Compound, Functional, Remark, Result
P4/mmm NbRu(101) on Pm-3m SrTl(100), r2SCAN+rVV10, -, work of separation 2.28 J/m²; shortest distance across 2.67 Å; contact potential 0.507 eV
PtSi (100) deposited on AlN (101̄0), r2SCAN+rVV10, this method failed a lab check: work of separation, work of separation 2.20 J/m²
In0.1875Al0.3125Ga0.5As/In0.125Al0.125Ga0.75As on GaAs(001), HSE06 + spin-orbit coupling, -, electron barrier from the first layer into the second -0.180 eV; hole barrier from the first layer into the second -0.0900 eV; calculated first layer's gap 1.55 eV; calculated second layer's gap 1.28 eV
"TiAl (001)/RbCl (100), lattice match 2", r2SCAN+rVV10 with HSE06 band edges, this method failed a lab check: a barrier's change between two metals on one substrate, electron barrier 1.12 eV; hole barrier 5.18 eV